{"compound": "trigonal Al3 Cu2", "space_group": "#164", "system": "interstitial Al", "method": "r2SCAN", "remark": "this method missed its lab check on diffusion in compounds", "basal-plane migration energy [eV]": 0.65, "basal-plane diffusion activation energy Q, E_f + Em, stoichiometric composition at 300 °C [eV]": 2.11, "migration barrier along c [eV]": 0.72, "Ea of diffusion along [001], formation energy included, stoichiometric material at 300 °C [eV]": 2.18}
{"compound": "Ti5Si3", "space_group": "P63/mcm", "system": "Cu migration by the interstitial mechanism", "method": "r2SCAN", "remark": "not checked against measurements", "energy barrier for migration parallel to [001] [eV]": 0.15, "migration barrier in all three dimensions [eV]": 2.70, "solution energy at the highest saddle point, relative to bulk Cu [eV]": 1.54}
{"compound": "Cu adatom on the (210) surface of fcc Cu", "system": "ideal cut", "method": "PBEsol", "remark": "the same calculation in r2SCAN missed its lab check; this ideal face wouldn't be stable in equilibrium", "barrier height for migration along the [001] direction [eV]": 0.77, "migration barrier perpendicular to [001] [eV]": 0.91}
{"compound": "diffusion of the interstitial H in bulk rock-salt TiN", "method": "RPBE", "remark": "not checked against measurements", "migration energy (Em) [eV]": 0.19}
{"compound": "the Al adatom on Al-terminated CsCl-type RhAl(111)", "system": "ideal cut, lowest-energy termination", "method": "RPBE", "remark": "the same calculation in r2SCAN missed its lab check on pure metals' adatoms; this ideal face wouldn't be stable in equilibrium", "barrier height for migration [eV]": 0.86}
{"compound": "Ti adatom on Al/Ti-terminated L10 TiAl(110)", "system": "ideal cut", "method": "PBEsol", "remark": "the same calculation in r2SCAN missed its lab check on pure metals' adatoms; its lowest form is Ti on Al's site plus Al adatom; uses lower magnetic states in which it wasn't relaxed", "barrier height for migration along the [11̄0] direction [eV]": 0.99, "Q∥ (E_f + Em) for diffusion parallel to [11̄0], stoichiometric crystal at 300 °C [eV]": 2.58, "migration energy barrier Em along [11̄0] with respect to the path's lowest metastable configuration [eV]": 0.90, "migration barrier perpendicular to [11̄0] [eV]": 0.99, "Arrhenius activation energy for diffusion (formation + migration) at right angles to [11̄0], stoichiometric material at 300 °C [eV]": 2.58, "energy barrier for migration transverse to [11̄0] from the lowest metastable minimum on the path [eV]": 0.90}
{"compound": "InGaZnO4", "space_group": "P2/m", "system": "Ca migration by the interstitial mechanism, with its cations ordered, path: the lowest for long-range travel along one line, charge +2", "method": "PBEsol", "remark": "not checked against measurements", "barrier height for migration [eV]": 1.42}
{"compound": "diamond cubic Si", "space_group": "Fd-3m", "system": "S migration by the interstitial mechanism, path: the lowest for long-range travel, charge 0", "method": "PBEsol", "barrier height for migration [eV]": 1.24}
{"compound": "CaSi2", "space_group": "R-3m", "system": "Ca on Si's site paired with one Si vacancy", "method": "RPBE", "remark": "the same calculation in r2SCAN missed its lab check on diffusion in compounds; a lower path may exist; may not be converged with the cell's size", "migration barrier along c [eV]": 3.99, "Ea of diffusion along [001], formation energy included, stoichiometric material at 300 °C [eV]": 6.43}
{"compound": "cubic Hf1 N1", "space_group": "#225", "system": "vacancy-mediated migration of Mo, on Hf's site, paired with a vacancy of Hf", "method": "PBEsol on r2SCAN geometries", "remark": "not checked against measurements; activation energies built on it missed their lab check", "migration barrier in all three dimensions [eV]": 4.54, "highest transition-state energy among the impurity hops, referenced to the ground-state impurity–vacancy complex [eV]": 4.54}
{"compound": "grain-boundary diffusion of the Al self-interstitial atom in CsCl-type IrAl along the Σ3 (111) symmetric [11̄0] tilt boundary", "method": "RPBE", "remark": "not checked against measurements; the defect's lowest form includes an antisite, and might come apart", "migration activation energy Ea,m parallel to [11̄0] [eV]": 0.88, "migration activation energy Ea,m parallel to [112̄] [eV]": 0.88, "lowest-direction migration energy relative to bulk [eV]": 0.38, "migration barrier in the easiest direction minus the bulk's, plus the segregation energy [eV]": -7.08}
{"compound": "As1 Ga1", "system": "V_Ga-mediated Sn_Ga diffusion, path: the lowest for long-range travel, charge -2", "method": "r2SCAN", "barrier height for migration [eV]": 2.16}
{"compound": "c-BN", "system": "V_B-mediated Al_B diffusion, path: the lowest for long-range travel, charge -3", "method": "r2SCAN", "remark": "not checked against measurements", "barrier height for migration [eV]": 3.34}
{"compound": "alpha-Ti", "system": "V_Ti-mediated Sn_Ti diffusion, path: the lowest for long-range travel within one plane", "method": "RPBE", "barrier height for migration [eV]": 0.60}
{"compound": "hexagonal Si2 Ta1", "space_group": "#180", "system": "Si monovacancy", "method": "r2SCAN", "remark": "this method missed its lab check on diffusion in compounds", "basal-plane migration energy [eV]": 0.49, "basal-plane diffusion activation energy Q, E_f + Em, stoichiometric composition at 300 °C [eV]": 2.49, "migration barrier along c [eV]": 0.91, "Ea of diffusion along [001], formation energy included, stoichiometric material at 300 °C [eV]": 2.91}
{"compound": "monoclinic HfO₂", "system": "W diffusing interstitially, path: the lowest for long-range travel along one line, charge +2", "method": "HSE06", "remark": "a change of spin could lower the barrier; not checked against measurements", "barrier height for migration [eV]": 3.14}
{"compound": "tetragonal Mo2 N1", "space_group": "#141", "system": "vacancy-mediated migration of Ru, on Mo's site, paired with a vacancy of Mo", "method": "optB86b-vdW on r2SCAN geometries", "remark": "not checked against measurements; the host's order may not be its lowest; the perfect host can distort, which makes this less sure; a lower path may be missing; activation energies built on it missed their lab check", "migration energy in the (001) plane [eV]": 2.45, "upper bound on the 3D migration barrier [eV]": 2.63, "highest transition-state energy among the impurity hops, referenced to the ground-state impurity–vacancy complex [eV]": 2.17}
{"compound": "ZrB2", "space_group": "P6/mmm", "system": "Al migration by the interstitial mechanism", "method": "HSE06 on r2SCAN geometries", "remark": "not checked against measurements; a lower path may be missing; a hybrid on so coarse a k-mesh is unreliable in a metal", "migration barrier in all three dimensions [eV]": 4.37}
{"compound": "trigonal C1 W2", "space_group": "#162", "system": "Al diffusing interstitially", "method": "HSE06 on r2SCAN geometries", "remark": "not checked against measurements; a hybrid on so coarse a k-mesh is unreliable in a metal", "migration energy in the (001) plane [eV]": 0.96}
{"compound": "cubic Al2 Sc1", "space_group": "#227", "system": "Sc monovacancy", "method": "RPBE", "remark": "the same calculation in r2SCAN missed its lab check on diffusion in compounds", "barrier height for migration [eV]": 0.82, "Ea of diffusion including the defect formation energy, stoichiometric compound at 300 °C [eV]": 2.66}
{"compound": "V_Hf on the Hf–Si-terminated C49 HfSi₂(001) surface", "system": "ideal cut", "method": "r2SCAN", "remark": "this method missed its lab check on pure metals' adatoms; its lowest form is Si vacancy plus Si on Hf's site; a lower path may exist; this ideal face wouldn't be stable in equilibrium", "barrier height for migration along the [100] direction [eV]": 2.34, "Q∥ (E_f + Em) for diffusion parallel to [100], stoichiometric crystal at 300 °C [eV]": 2.75, "migration energy barrier Em along [100] with respect to the path's lowest metastable configuration [eV]": 2.18, "ETS − E(unreconstructed defect) for migration along [100] [eV]": 2.14}
{"compound": "diffusion of the Co self-interstitial along the coincidence interface of B20 CoSi(001) with N-terminated TiN(111)", "system": "matched at 6:15 surface cells, rotated by 0°, TiN strained by 1.5% and -2.4%", "method": "r2SCAN", "remark": "this method missed its lab check; an idealized interface; a path might leave an antisite behind; the host has moments that may be an artifact; not relaxed in its magnetic state; may depend on the cell's width; the interface was relaxed in a higher electronic state", "migration activation energy Ea,m parallel to [100] [eV]": 2.13, "migration activation energy Ea,m parallel to [010] [eV]": 2.13, "lowest-direction migration energy relative to bulk [eV]": 0.73, "migration barrier in the easiest direction minus the bulk's, plus the segregation energy [eV]": -3.82}
{"compound": "hexagonal La₂O₃", "space_group": "#164", "system": "V_La-mediated Zr_La diffusion, path: the lowest for long-range travel within one plane, charge -2", "method": "PBEsol", "remark": "not checked against measurements", "barrier height for migration [eV]": 1.84}
{"compound": "zinc-blende SiGe", "space_group": "F-43m", "system": "Ni migration by the interstitial mechanism, an ordered alloy, path: the lowest for long-range travel, charge 0", "method": "PBEsol", "remark": "not checked against measurements", "barrier height for migration [eV]": 0.30, "migration volume (positive if pressure raises the barrier) [Å3]": -3.4, "lowest slope of migration energy vs. tensile biaxial strain in the (001) plane among hop orientations [meV/%]": 21, "rate of change of the diffusion barrier with equibiaxial tensile strain in the (001) plane, highest value over orientations [meV/%]": 21, "lowest (signed) strain coefficient of the migration energy among orientations, under uniaxial tension along [110] [meV/%]": -5, "highest change in migration barrier per unit tensile strain over all orientations, uniaxial stress along [110] [meV/%]": 25}
{"compound": "diffusion of the Co vacancy along the Σ9 (221)[1-10] symmetric tilt grain boundary in fluorite CoSi2", "method": "PBEsol", "remark": "not checked against measurements", "migration activation energy Ea,m parallel to [11̄0] [eV]": 0.91, "migration activation energy Ea,m parallel to [114̄] [eV]": 1.96, "lowest-direction migration energy relative to bulk [eV]": -1.65, "migration barrier in the easiest direction minus the bulk's, plus the segregation energy [eV]": -2.45}
{"compound": "trigonal N1 Ta2", "space_group": "#162", "system": "Al diffusing interstitially", "method": "r2SCAN", "remark": "not checked against measurements", "migration energy in the (001) plane [eV]": 1.77, "migration barrier in all three dimensions [eV]": 2.37, "solution energy at the highest saddle point, relative to bulk Al [eV]": 7.97, "energy of the true interstitial relative to the lowest-energy configuration, in which it occupies a host site [eV]": 0.25, "activation energy for migration as a true interstitial, with no stop on a host atom's site [eV]": 1.52}
{"compound": "Al3Sc", "space_group": "Pm-3m", "system": "In migration by the vacancy mechanism, on Al's site, paired with a vacancy of Al", "method": "PBEsol on r2SCAN geometries", "remark": "not checked against measurements; activation energies built on it missed their lab check", "migration barrier in all three dimensions [eV]": 1.05, "highest transition-state energy among the impurity hops, referenced to the ground-state impurity–vacancy complex [eV]": 0.85}
{"compound": "diffusion of the Si self-interstitial in bulk tetragonal MoSi2", "method": "r2SCAN+rVV10", "remark": "the same calculation in r2SCAN missed its lab check", "migration energy (Em) [eV]": 0.43}
{"compound": "cubic Ni3 Si1", "space_group": "#221", "system": "Ni_Si–V_Si defect complex", "method": "PBEsol", "remark": "the same calculation in r2SCAN missed its lab check on diffusion in compounds; uses lower magnetic states in which it wasn't relaxed", "barrier height for migration [eV]": 1.90, "Ea of diffusion including the defect formation energy, stoichiometric compound at 300 °C [eV]": 5.37, "migration barrier relative to the lowest metastable state along the path [eV]": 1.81}
{"compound": "Ti adatom on Al-terminated Cmmm Al2Ti(001)", "system": "ideal cut, lowest-energy termination, with the a axis shorter than b", "method": "PBEsol", "remark": "the same calculation in r2SCAN missed its lab check on pure metals' adatoms; its lowest form is Ti on Al's site plus Al adatom; this ideal face wouldn't be stable in equilibrium", "barrier height for migration along the [100] direction [eV]": 1.19, "Q∥ (E_f + Em) for diffusion parallel to [100], stoichiometric crystal at 300 °C [eV]": 2.15, "ETS − E(unreconstructed defect) for migration along [100] [eV]": 0.21, "migration barrier perpendicular to [100] [eV]": 1.95, "Arrhenius activation energy for diffusion (formation + migration) at right angles to [100], stoichiometric material at 300 °C [eV]": 2.90, "E_saddle (⊥ [100], relative to the unreconstructed defect) [eV]": 0.97}
{"compound": "diffusion of the O self-interstitial in bulk monoclinic ZrO2", "system": "charge -2", "method": "r2SCAN", "remark": "not checked against measurements; no finite-size charge correction", "migration energy (Em) [eV]": 0.20}
{"compound": "cubic C1 Ta1", "space_group": "#225", "system": "Mo diffusing interstitially", "method": "optB86b-vdW on r2SCAN geometries", "remark": "not checked against measurements", "migration barrier in all three dimensions [eV]": 0.53, "solution energy at the highest saddle point, relative to bulk Mo [eV]": 11.16}